Computed values

r2SCAN gives a Cd atom occupying a Co lattice site (Cd_{Co}) in Cr2CoGaO6 (No. 146) (1/4 substitution) (remark: doubtful: the cells may be in different spin or electronic states, so their differences needn't come from the stated change) a total spin magnetic moment of the cell of 29 μ_B and a maximum atom-resolved spin moment of 2.486 μ_B.
r2SCAN gives As substituting for Mo (site 1 of 2) in MoN (P63/mmc) (1 in 16) (remark: doubtful: the result may have an error that comes from the set-up or the analysis) a mean dopant-site bond length (CN = 6) of 2.364 angstrom.
r2SCAN predicts that the (11-20) surface of SnGe3 (R3m) (8.3 Å film, hydrogen-capped) has a distance between the slab's top and bottom atomic planes, not counting H of 6.436 angstrom and a shortest distance between non-H atoms of 2.444 angstrom.
PBEsol+D3(BJ) predicts that Cd2Si2P3As (No. 5) (remark: doubtful: it includes the strain energy of another functional's geometry) has an E_f of -0.11 eV atom⁻¹.
r2SCAN predicts that the (010) surface of Ta4W3 (Cm) (4.8 Å film) has a work function Φ of 3.58 eV.
LDA predicts that neutral Ag on the Si site (Ag_{Si}) in SrAg2Si2 (No. 139) (supercell of 25 atoms) has an average DOS within approximately ±0.4 eV of the Fermi level of 0.326 states/eV per atom.
HSEsol predicts that neutral O at an interstitial site (O_{i}) in MnSb4Se7 (No. 12) (supercell of 36 atoms) (remark: not the ground state) has a maximum atom-resolved spin moment of 4.492 μ_B.
r2SCAN predicts that Sr2Ni3RuGe4 (No. 21) has a mean nearest-neighbour (NN) distance of nickel for a coordination number of 4 of 2.363 angstrom.
PET-OMat-S (machine-learned potential) predicts that neutral Te on the Sn site (Te_{Sn}) in SnGeSeTe (No. 6) (pure-element reservoirs, 32-atom supercell) has an E_f of 1.40 eV.
r2SCAN gives Rb3KSn2I12 (P1) an average electron effective mass of 0.61 m_0.
optB88-vdW predicts that a Cd atom occupying a Cu lattice site (Cd_{Cu}) in chalcopyrite CuInTe2 (1/8 substitution) (remark: doubtful: it includes the strain energy of another functional's geometry) has a substitution energy E_sub of -0.11 eV.
r2SCAN predicts that the (010) surface of Mg2AgInS4 (Cm) (10.1 Å film) has a valence band maximum below the vacuum level of 5.69 eV.
PBEsol gives Cs2InCl5 (No. 107) an E_f of -1.65 eV atom⁻¹.
r2SCAN predicts that the (100) surface of Ba2Ca2SbBiS (No. 107) (10.4 Å thick) has a valence band maximum below the vacuum level of 2.96 eV.
r2SCAN predicts that the (001) surface of BaMg2Au (No. 63) (4.2 Å thick) has a work function Φ of 2.96 eV.
PBEsol predicts that a neutral Se vacancy (site 1 of 2) in Y2Se3 (C2/m) (30-atom cell) (remark: doubtful: the moment doesn't fit the electron count, so bands are partly filled on this k-mesh) has a total spin magnetic moment of the cell of 1.044 μ_B and a maximum atom-resolved spin moment of 0.070 μ_B.
OFR2 gives Sb substituting for Ge in GeSi4 (I41/a) (1 in 8) (remark: doubtful: it includes the strain energy of another functional's geometry) a substitution energy E_sub of 1.01 eV.
r2SCAN predicts that the (110) surface of SrAsH (P21/m) (12.6 Å film) has an E_vac − E_CBM of 2.62 eV.
PBEsol gives a Si atom occupying a Ge lattice site (Si_{Ge}) (site 1 of 3) in Ba2MgAu3Ge4 (No. 115) (1/16 substitution) a substitution energy E_sub of 0.11 eV.
r2SCAN gives a neutral Se vacancy (next to 3 Cd and 1 Hg) in Cd5HgS3Se3 (P3m1) (48-atom cell, from the pure elements) an E_f of 1.97 eV.
SCAN+rVV10 predicts that the (100) surface of ZrNiCuSi2 (I-4m2) (3.7 Å film) has a calculated band gap of 0.00 eV.
HSE06 gives Sn8Ge3Si5 (No. 6) an average DOS within approximately ±0.4 eV of the Fermi level of 0.058 states/eV per atom.
r2SCAN gives a Pb atom occupying an Al lattice site (Pb_{Al}) (next to 6 Al and 8 Ru) in Ru3CuAl4 (No. 47) (1/16 substitution) an a-axis length of 3.078 angstrom, a lattice parameter b of 4.169 angstrom, a c-axis lattice parameter of 8.396 angstrom, a mean dopant-site bond length (CN = 14) of 2.833 angstrom and a volume change per atom of 2.375 %.
SevenNet-0+D3(BJ) (machine-learned potential) gives Na3LaCl6 (R-3) a cell volume per atom of 27.7 Å^3/atom.
rev-vdW-DF2 predicts that a 2D sheet of CuC4NH3I (No. 2) (number of layers: 2) has an energy of cleavage of 0.25 J/m².
PET-OMAD-S (machine-learned potential) predicts that ZnCd3Hg4Te8 (Cm) has an E_f of -0.25 eV atom⁻¹.
mBEEF gives Pd substituting for Pt (next to 6 Al and 3 Zr) in ZrPtAl (P-62c) (1 in 12) an average DOS within approximately ±0.4 eV of the Fermi level of 0.433 states/eV per atom.
r2SCAN predicts that the (0001) surface of Mg3YSc3 (P63/m) (5.2 Å film) has an E_surf of 1.06 J/m².
r2SCAN predicts that the (10-10) surface of Hf6PdGa2 (No. 189) (20.2 Å thick) has an average nearest-neighbor distance ⟨dNN⟩ of 2.800 angstrom, a slab thickness between the outermost nuclei of 18.86 angstrom and a shortest interatomic distance of 2.673 angstrom.
r²SCAN-L gives Nb3B4 (No. 12) an average DOS within approximately ±0.4 eV of the Fermi level of 0.306 states/eV per atom.
HSE06 predicts that BaAg2Te2 (No. 62) (remark: doubtful: it includes the strain energy of another functional's geometry) has an E_f of -0.94 eV atom⁻¹.
r2SCAN predicts that a Sc atom occupying a Ca lattice site (Sc_{Ca}) (9-fold site) in Ca2MgAsSb (No. 36) (1/12 substitution) has an a-axis length of 4.399 angstrom, a lattice parameter b of 16.51 angstrom, a c-axis lattice parameter of 7.558 angstrom, a mean dopant-site bond length (CN = 9) of 3.207 angstrom and a volume change per atom of -1.813 %.